DFT results

We ran rev-vdW-DF2 on RuF5* + H* → RuF4* + HF* on Ru(0001) predosed to 11.8 H per nm² (1.02 nm² cell) (remark: this method missed its lab check on clean surfaces' barriers; only an estimate, as no saddle converged) and found that its activation energy relative to the separately adsorbed reactants is 1.57 eV.
When the reaction OCHCH2CO* + O* → OCCH2CO* + OH* on Ir(100) is calculated with rev-vdW-DF2 (remark: this method missed its lab check), the activation energy relative to the separately adsorbed reactants is 0.59 eV.
We ran rev-vdW-DF2 on the reaction Hf(N(CH3)2)3(Cp)* + H* → Hf(N(CH3)2)2(Cp)* + HN(CH3)2* on Hf/N-terminated HfN(100) (remark: this method missed its lab check; a lower path, on which other bonds change too, may exist; only an estimate, as no saddle converged) and found that its activation energy relative to the separately adsorbed reactants is 2.76 eV.
When the reaction Pt(CH3)2(cod)* + O* → Pt(cyclo[CH2CH2CHCHCH2CHCHCH])(CH3)2* + OH* on Pt(111) (cod: 1,5-cyclooctadiene) is calculated with optB88-vdW//rev-vdW-DF2 (remark: the same calculation in rev-vdW-DF2 missed its lab check), the activation energy relative to the separately adsorbed reactants is 1.04 eV.
We ran rev-vdW-DF2 on MoF6* + B* → MoF5* + BF* on Mo(321) predosed to 16.2 B per nm² (1.11 nm² cell) (remark: this method missed its lab check on clean surfaces' barriers; the search may have missed a lower arrangement of the layer) and found that its activation energy relative to the separately adsorbed reactants is 1.18 eV.
When the reaction TiBr4* + SiH3* → TiBr3* + SiH3Br* on TiSi2(131) (C54) with a mixed Si/Ti termination (axis convention a < b < c) is calculated with rev-vdW-DF2 (remark: this method missed its lab check; a lower path, on which other bonds change too, may exist), the activation energy relative to the separately adsorbed reactants is 1.06 eV.
We ran rev-vdW-DF2 on the reaction Al(CH3)3I* + Cu* → Al(CH3)2I* + Cu(CH3)* on Cu(111) (remark: this method missed its lab check; an adsorbate has partly split; the path may rise further; only an estimate, as no saddle converged) and found that its activation energy relative to the separately adsorbed reactants is 0.39 eV.
When the reaction Rh(EtCp)(cod)* + O* → Rh(EtCp)* + cyclo[CH(O)CH2CH2CHCHCH2CH2CH]* on Rh(111) precovered with 7.6 O per nm² (1.57 nm² cell, cod: 1,5-cyclooctadiene) is calculated with rev-vdW-DF2 (remark: this method missed its lab check on clean surfaces' barriers; includes a transfer of charge that depends on the cell, and is probably overstated; the layer has a lower arrangement that the search missed; the barrier may be too high, as the path starts above the reactants' lowest state; the layer rearranges into a higher form than its reference, and a lower one may exist; the search may have missed a lower arrangement of the layer; only an estimate, as no saddle converged), the activation energy relative to the separately adsorbed reactants is 2.42 eV.
When the reaction Co(iPr-amd)2* + O* → Co(CH3CH(CH2)NC(CH3)NCH(CH3)CH3)(iPr-amd)* + OH* on Co(0001) (iPr-amd: N,N'-diisopropylacetamidinate) is calculated with optB88-vdW//rev-vdW-DF2 (remark: the same calculation in rev-vdW-DF2 missed its lab check), the activation energy relative to the separately adsorbed reactants is 1.19 eV.
We ran r2SCAN+rVV10//rev-vdW-DF2 on the reaction ZrCp2Cl2* + Si* → ZrCp2Cl* + SiCl* on Si-terminated ZrSi2(021) (axes c < a < b) (remark: the same calculation in rev-vdW-DF2 missed its lab check; the barrier may be far too high, as the path may not begin at the reactant's lowest pose) and found that its activation energy relative to the separately adsorbed reactants is 0.72 eV.
When the reaction NiCp(NO)* + H* → Ni(NO)* + CpH* on Al/Ni-terminated NiAl(110) precovered with 10.7 H per nm² (0.94 nm² cell) is calculated with rev-vdW-DF2 (remark: this method missed its lab check on clean surfaces' barriers; the layer rearranges into a higher form than its reference, and a lower one may exist; the path's real top is probably higher; the barrier may be too low, as DFT didn't follow the whole path; a lower path may have been missed; only an estimate, as no saddle converged), the activation energy relative to the separately adsorbed reactants is 2.09 eV.